DFT-r2SCAN predicts that an O vacancy with added 2 H near the interface of amorphous SiO2 on amorphous InGaZnO4 (5.6 Å into the amorphous SiO2 from interface 1) (remark: one site in one model; the passivant doesn't stay bonded at the defect; this method missed its lab check) has a bond length O-H (q = +4) of 1.031 Å, a harmonic O-H bond-stretching frequency, q = +4 of 2514 cm⁻¹, an anharmonic O–H stretching frequency, charge state +4 of 1908 cm⁻¹, a harmonic O-D stretch wavenumber at charge state +4 of 1830 cm⁻¹ and an anharmonically corrected O-D stretch wavenumber for charge state +4 of 1515 cm⁻¹. DFT-r2SCAN predicts that O vacancy decorated with 2 H atoms near the amorphous HfO2/amorphous InGaZn4O7 interface (0.9 angstroms inside the InGaZn4O7 (amorphous) from interface 2) (remark: one site in one model; the passivant doesn't stay bonded at the defect; this method missed its lab check) has a bond length O-H (q = +4) of 0.976 Å, a harmonic O-H bond-stretching frequency, q = +4 of 3527 cm⁻¹, an anharmonic O–H stretching frequency, charge state +4 of 3287 cm⁻¹, a harmonic O-D stretch wavenumber at charge state +4 of 2568 cm⁻¹ and an anharmonically corrected O-D stretch wavenumber for charge state +4 of 2441 cm⁻¹. DFT-r2SCAN gives near-interfacial V_O defect with one H atom added, a-Al2O3 on a-InGaZn4O7 (6.4 angstroms inside the InGaZn4O7 (amorphous) from interface 1) (remark: one site in one model; the passivant doesn't stay bonded at the defect; this method missed its lab check) a bond length O-H (q = +3) of 0.973 Å, a harmonic O-H bond-stretching frequency, q = +3 of 3607 cm⁻¹, an anharmonic O–H stretching frequency, charge state +3 of 3405 cm⁻¹, a harmonic O-D stretch wavenumber at charge state +3 of 2626 cm⁻¹ and an anharmonically corrected O-D stretch wavenumber for charge state +3 of 2519 cm⁻¹. DFT-r2SCAN gives near-interfacial V_O defect with one H atom added, a-Al2O3 on a-InGaZnO4 (2.5 angstroms inside the InGaZnO4 (amorphous) from interface 2) (remark: one site in one model; the passivant doesn't stay bonded at the defect; its depth differs with its charge; this method missed its lab check) a bond length O-H (q = +3) of 0.970 Å, a harmonic O-H bond-stretching frequency, q = +3 of 3701 cm⁻¹, an anharmonic O–H stretching frequency, charge state +3 of 3527 cm⁻¹, a harmonic O-D stretch wavenumber at charge state +3 of 2694 cm⁻¹ and an anharmonically corrected O-D stretch wavenumber for charge state +3 of 2601 cm⁻¹. DFT-r2SCAN predicts that an O vacancy with added 2 H near the interface of amorphous HfO2 on amorphous In3GaZn2O8 (0.0 Å into the amorphous HfO2 from interface 2) (remark: one site in one model; the passivant doesn't stay bonded at the defect; this method missed its lab check) has a bond length O-H (q = +4) of 0.988 Å, a harmonic O-H bond-stretching frequency, q = +4 of 3172 cm⁻¹, an anharmonic O–H stretching frequency, charge state +4 of 2768 cm⁻¹, a harmonic O-D stretch wavenumber at charge state +4 of 2309 cm⁻¹ and an anharmonically corrected O-D stretch wavenumber for charge state +4 of 2102 cm⁻¹.